Relaxed structures from a DFT study of Hf(MeCp)(CH3) adsorbed on Hf/N-terminated HfN(100)

They can include metastable forms and reference structures, such as a clean host or a free molecule. Learned potentials proposed many of the starting structures, and made any amorphous part.

A slab (C7H10Hf41N40), relaxed in rev-vdW-DF2 with the first 40 atoms held:
98
Lattice="10.1277 0 0 0 10.1277 0 0 0 27.5" pbc="T T F"
N 0.01 0 6
Hf 5.074 0 6
N 3.048 1.013 6
Hf 8.112 1.013 6
Hf 1.023 2.026 6
N 6.087 2.026 6
Hf 4.061 3.038 6
N 9.125 3.038 6
N 2.035 4.051 6
Hf 7.099 4.051 6
Hf 0.01 5.064 6
N 5.074 5.064 6
Hf 3.048 6.077 6
N 8.112 6.077 6
N 1.023 7.089 6
Hf 6.087 7.089 6
N 4.061 8.102 6
Hf 9.125 8.102 6
Hf 2.035 9.115 6
N 7.099 9.115 6
Hf 0.01 0 8.265
N 5.074 0 8.265
Hf 3.048 1.013 8.265
N 8.112 1.013 8.265
N 1.023 2.026 8.265
Hf 6.087 2.026 8.265
N 4.061 3.038 8.265
Hf 9.125 3.038 8.265
Hf 2.035 4.051 8.265
N 7.099 4.051 8.265
N 0.01 5.064 8.265
Hf 5.074 5.064 8.265
N 3.048 6.077 8.265
Hf 8.112 6.077 8.265
Hf 1.023 7.089 8.265
N 6.087 7.089 8.265
Hf 4.061 8.102 8.265
N 9.125 8.102 8.265
N 2.035 9.115 8.265
Hf 7.099 9.115 8.265
Hf 8.124 1.008 10.527
Hf 1.028 2.004 10.527
Hf 4.052 3.029 10.52
Hf 7.097 4.052 10.52
Hf 0.014 5.076 10.519
Hf 3.042 6.103 10.525
Hf 6.069 7.096 10.521
Hf 9.146 8.108 10.526
Hf 5.047 10.121 10.524
N 3.042 1.01 10.566
N 6.088 2.02 10.56
N 9.128 3.041 10.554
N 2.034 4.053 10.56
N 5.065 5.064 10.553
N 8.107 6.083 10.558
N 1.026 7.094 10.566
N 4.059 8.105 10.552
Hf 2.037 9.114 10.621
N 7.096 9.115 10.553
N 0.016 10.123 10.556
Hf 6.096 2.035 12.708
Hf 9.12 3.056 12.701
Hf 2.032 4.055 12.707
Hf 5.073 5.05 12.699
Hf 8.096 6.069 12.704
Hf 7.095 9.115 12.689
N 5.096 0.015 12.807
Hf 10.096 0.02 12.79
N 8.089 1.024 12.831
Hf 3.079 1.08 12.806
N 1.008 2.054 12.809
N 7.096 4.053 12.847
N 3.051 6.053 12.809
Hf 0.982 7.028 12.805
N 6.103 7.08 12.818
Hf 4.088 8.087 12.829
N 9.09 8.093 12.81
N 2.048 9.108 12.792
N 4.067 3.055 12.864
N 10.126 5.051 12.863
Hf 2.034 9.122 14.899
H 9.208 0.465 14.966
H 4.978 7.636 15.004
C 4.036 8.118 15.343
C 10.062 0.057 15.53
H 1.189 1.897 15.898
H 3.554 7.356 15.995
H 9.368 8.094 16.009
H 4.373 8.96 15.988
C 0.971 0.858 16.135
C 10.063 8.908 16.195
C 1.583 0.092 17.163
C 0.948 8.947 17.189
H 3.416 1.177 17.497
H 1.22 8.123 17.847
C 2.699 0.549 18.05
H 3.249 9.828 18.481
H 2.313 1.152 18.888

A slab (C7H10Hf41N40), relaxed in rev-vdW-DF2 with the first 40 atoms held:
98
Lattice="10.1277 0 0 0 10.1277 0 0 0 27.5" pbc="T T F"
N 0.01 0 6
Hf 5.074 0 6
N 3.048 1.013 6
Hf 8.112 1.013 6
Hf 1.023 2.026 6
N 6.087 2.026 6
Hf 4.061 3.038 6
N 9.125 3.038 6
N 2.035 4.051 6
Hf 7.099 4.051 6
Hf 0.01 5.064 6
N 5.074 5.064 6
Hf 3.048 6.077 6
N 8.112 6.077 6
N 1.023 7.089 6
Hf 6.087 7.089 6
N 4.061 8.102 6
Hf 9.125 8.102 6
Hf 2.035 9.115 6
N 7.099 9.115 6
Hf 0.01 0 8.265
N 5.074 0 8.265
Hf 3.048 1.013 8.265
N 8.112 1.013 8.265
N 1.023 2.026 8.265
Hf 6.087 2.026 8.265
N 4.061 3.038 8.265
Hf 9.125 3.038 8.265
Hf 2.035 4.051 8.265
N 7.099 4.051 8.265
N 0.01 5.064 8.265
Hf 5.074 5.064 8.265
N 3.048 6.077 8.265
Hf 8.112 6.077 8.265
Hf 1.023 7.089 8.265
N 6.087 7.089 8.265
Hf 4.061 8.102 8.265
N 9.125 8.102 8.265
N 2.035 9.115 8.265
Hf 7.099 9.115 8.265
Hf 8.132 1.006 10.521
Hf 1.03 1.999 10.525
Hf 4.057 3.026 10.518
Hf 7.102 4.051 10.521
Hf 0.019 5.073 10.52
Hf 3.043 6.097 10.528
Hf 6.075 7.092 10.527
Hf 9.152 8.108 10.523
Hf 5.053 10.123 10.524
N 3.044 1.008 10.568
N 6.092 2.02 10.554
N 9.134 3.038 10.553
N 2.037 4.049 10.562
N 5.07 5.06 10.554
N 8.111 6.083 10.559
N 1.029 7.092 10.566
N 4.055 8.107 10.56
Hf 2.033 9.116 10.622
N 7.103 9.114 10.55
N 0.011 10.125 10.552
Hf 6.103 2.034 12.698
Hf 9.125 3.052 12.699
Hf 2.039 4.046 12.708
Hf 5.08 5.047 12.701
Hf 8.103 6.066 12.708
Hf 7.106 9.114 12.685
N 5.111 0.01 12.798
Hf 10.113 0.013 12.83
N 8.094 1.022 12.818
Hf 3.09 1.07 12.809
N 1.019 2.049 12.81
N 7.103 4.049 12.848
N 3.064 6.047 12.809
Hf 0.994 7.025 12.805
N 6.108 7.08 12.834
Hf 4.103 8.086 12.79
N 9.102 8.087 12.805
N 2.023 9.12 12.795
N 4.073 3.05 12.863
N 0.005 5.047 12.864
Hf 2.033 9.1 14.907
H 9.237 0.498 14.997
H 5.009 7.658 15.029
H 5.59 0.324 15.293
C 0.035 10.115 15.339
C 4.136 8.018 15.595
H 2.873 6.161 15.798
H 0.541 0.739 15.987
H 9.802 9.289 15.99
C 3.084 7.181 16.107
C 5.171 0.194 16.303
C 4.106 9.27 16.314
H 4.779 1.166 16.636
H 5.999 10.041 16.979
C 2.413 7.91 17.118
C 3.035 9.18 17.244
H 1.544 7.565 17.675
H 2.742 9.971 17.933

A slab (C7H10Hf41N40), relaxed in rev-vdW-DF2 with the first 40 atoms held:
98
Lattice="10.1277 0 0 0 10.1277 0 0 0 27.5" pbc="T T F"
N 0.01 0 6
Hf 5.074 0 6
N 3.048 1.013 6
Hf 8.112 1.013 6
Hf 1.023 2.026 6
N 6.087 2.026 6
Hf 4.061 3.038 6
N 9.125 3.038 6
N 2.035 4.051 6
Hf 7.099 4.051 6
Hf 0.01 5.064 6
N 5.074 5.064 6
Hf 3.048 6.077 6
N 8.112 6.077 6
N 1.023 7.089 6
Hf 6.087 7.089 6
N 4.061 8.102 6
Hf 9.125 8.102 6
Hf 2.035 9.115 6
N 7.099 9.115 6
Hf 0.01 0 8.265
N 5.074 0 8.265
Hf 3.048 1.013 8.265
N 8.112 1.013 8.265
N 1.023 2.026 8.265
Hf 6.087 2.026 8.265
N 4.061 3.038 8.265
Hf 9.125 3.038 8.265
Hf 2.035 4.051 8.265
N 7.099 4.051 8.265
N 0.01 5.064 8.265
Hf 5.074 5.064 8.265
N 3.048 6.077 8.265
Hf 8.112 6.077 8.265
Hf 1.023 7.089 8.265
N 6.087 7.089 8.265
Hf 4.061 8.102 8.265
N 9.125 8.102 8.265
N 2.035 9.115 8.265
Hf 7.099 9.115 8.265
Hf 8.103 1.003 10.52
Hf 1.02 2.026 10.519
Hf 4.065 3.05 10.519
Hf 7.093 4.077 10.525
Hf 10.12 5.071 10.521
Hf 3.07 6.082 10.526
Hf 9.098 8.095 10.524
Hf 2.047 9.111 10.527
Hf 5.079 10.107 10.527
N 3.051 1.015 10.554
N 6.085 2.027 10.56
N 9.116 3.039 10.554
N 2.03 4.057 10.558
N 5.078 5.068 10.565
N 8.11 6.079 10.552
N 1.019 7.089 10.553
Hf 6.088 7.088 10.621
N 4.067 8.098 10.556
N 7.093 9.112 10.567
N 0.011 10.122 10.56
Hf 0.018 0.009 12.708
Hf 3.043 1.031 12.701
Hf 6.083 2.028 12.708
Hf 9.124 3.024 12.699
Hf 2.019 4.043 12.704
Hf 1.018 7.089 12.689
N 5.059 0.029 12.811
N 1.019 2.027 12.847
N 7.103 4.027 12.807
Hf 5.034 5 12.805
N 0.027 5.054 12.818
N 3.014 6.068 12.808
Hf 8.138 6.061 12.829
N 6.098 7.081 12.792
Hf 4.021 8.126 12.79
N 9.147 8.117 12.809
N 2.012 9.125 12.83
Hf 7.128 9.182 12.806
N 8.117 1.028 12.864
N 4.048 3.026 12.864
Hf 6.077 7.079 14.899
H 9.037 5.628 15.003
H 3.144 8.59 14.968
C 8.083 6.083 15.343
C 3.97 8.128 15.532
H 3.226 6.022 15.848
H 7.615 5.303 15.983
H 8.398 6.925 15.999
C 3.93 6.808 16.11
H 5.241 9.914 16.061
C 4.995 8.868 16.22
C 4.901 6.745 17.145
C 5.552 8.008 17.203
H 5.107 4.618 17.432
H 6.37 8.261 17.877
C 5.183 5.554 18.008
H 6.187 5.603 18.452
H 4.458 5.49 18.836
